DFT results

Formula & Symmetry & Functional & Result \\
\hline
BaVNiAs$_{2}$ & I$\bar{4}$m2 & PBEsol & elastic stiffness constant C$_{13}$ 54.07 GPa; elastic stiffness constant C$_{33}$ 93.61 GPa; elastic stiffness constant C$_{44}$ 40.32 GPa; maximum spin magnetic moment on a single atom 1.059 μB; ν$_{VRH}$ 0.277; longitudinal wave velocity of the polycrystalline aggregate 4.372 km s⁻¹ \\
YScO$_{2}$S & P4mm & PBEsol & elastic stiffness constant C$_{13}$ 70.55 GPa; elastic stiffness constant C$_{33}$ 151.8 GPa; elastic stiffness constant C$_{44}$ 14.53 GPa; ν$_{VRH}$ 0.348; longitudinal wave velocity of the polycrystalline aggregate 6.250 km s⁻¹; transverse elastic wave velocity in the polycrystal 3.019 km s⁻¹ \\
LaPd$_{2}$In & R$\bar{3}$m & PBEsol & elastic stiffness constant C$_{13}$ 57.19 GPa; elastic stiffness constant C$_{33}$ 96.17 GPa; elastic stiffness constant C$_{44}$ 29.40 GPa; ν$_{VRH}$ 0.329; longitudinal wave velocity of the polycrystalline aggregate 3.747 km s⁻¹; transverse elastic wave velocity in the polycrystal 1.890 km s⁻¹ \\
Sr$_{4}$BaO$_{5}$ & I4/mmm & PBEsol & elastic stiffness constant C$_{13}$ 48.38 GPa; elastic stiffness constant C$_{33}$ 166.3 GPa; elastic stiffness constant C$_{44}$ 47.55 GPa; ν$_{VRH}$ 0.254; longitudinal wave velocity of the polycrystalline aggregate 5.440 km s⁻¹; transverse elastic wave velocity in the polycrystal 3.126 km s⁻¹ \\
In$_{2}$PbBr$_{6}$ & R3 & rVV10 & elastic stiffness constant C$_{13}$ 6.96 GPa; elastic stiffness constant C$_{33}$ 21.22 GPa; elastic stiffness constant C$_{44}$ 5.12 GPa; ν$_{VRH}$ 0.314 \\
NaBaAs & P4/nmm & PBEsol & elastic stiffness constant C$_{13}$ 22.04 GPa; elastic stiffness constant C$_{33}$ 46.45 GPa; elastic stiffness constant C$_{44}$ 17.15 GPa; ν$_{VRH}$ 0.253; longitudinal wave velocity of the polycrystalline aggregate 3.622 km s⁻¹; transverse elastic wave velocity in the polycrystal 2.083 km s⁻¹ \\
Ag$_{2}$TeF$_{6}$ & R$\bar{3}$ & HSE06+D3(BJ) & elastic stiffness constant C$_{13}$ 12.91 GPa; elastic stiffness constant C$_{33}$ 18.06 GPa; elastic stiffness constant C$_{44}$ 5.48 GPa; ν$_{VRH}$ 0.364 \\
HfCdGa$_{2}$ & P4/mmm & HSE06 & elastic stiffness constant C$_{13}$ 63.14 GPa; elastic stiffness constant C$_{33}$ 187.4 GPa; elastic stiffness constant C$_{44}$ 43.09 GPa; ν$_{VRH}$ 0.281; longitudinal wave velocity of the polycrystalline aggregate 4.145 km s⁻¹; transverse elastic wave velocity in the polycrystal 2.287 km s⁻¹ \\